DFT results

LaMgPd2P2 [P-3m1] by r2SCAN -> B0 96 GPa
GeAs4Se7 [P-3m1] by r2SCAN+rVV10 -> B0 42 GPa
rubidium [I4/mmm] by r2SCAN -> B0 3 GPa; vs observed: Rb (Im-3m): bulk modulus = 3.06 GPa
ScTaN2 [R3m] by r2SCAN -> B0 283 GPa
Ca3LaIr8 [P3m1] by r2SCAN -> B0 184 GPa
KBi3O4Br2 [Amm2] by r2SCAN -> B0 43 GPa
HfMn6Ga6 [Imm2] by r2SCAN -> B0 93 GPa
LaNi5P3 [Cmcm] by r2SCAN -> B0 173 GPa
magnesium hydrogen sulfate [P2_1/c] by r2SCAN -> B0 37 GPa
EuNi4B [P6/mmm] by r2SCAN -> B0 151 GPa
Ti5CrGa2 [P-4m2] by r2SCAN -> B0 115 GPa
TlCr3Se5 [C2/m] by r2SCAN -> B0 46 GPa